1T-hafnium disulphide [P-3m1], substitutional silicon on the sulfur site (Si<sub>S</sub>); DD-RSH-CAM (remark: this charge state isn't settled); distance from the Si atom to its nearest neighbour, S (charge +4): 2.14 Å; displacement of the Si atom from the lattice site (charge +4): 1.98 Å; distance from the Si atom to its nearest neighbour, S (charge +3): 2.18 Å; displacement of the Si atom from the lattice site (charge +3): 1.95 Å; distance from the Si atom to its nearest neighbour, S (charge +2): 2.23 Å; displacement of the Si atom from the lattice site (charge +2): 1.63 Å